Computed values

Formula & Space group & Case & Theory & Result & experiment \\
\hline
Sc2NO & C2/c & (001) surface, 8.9 Å film & WC & density of states within about 0.2 eV of the Fermi energy 0.255 states/eV per atom & - \\
B1 USb & - & - & DFT-r2SCAN & density of states within about 0.2 eV of the Fermi energy 1.072 states/eV per atom; mean Fermi velocity ⟨vF⟩ 1.460 10⁵ m/s; spin polarisation near the Fermi level 83.82 %; highest spin moment of any atom 2.737 μB & ordered moment = 2.8 μB (NaCl type, for U) \\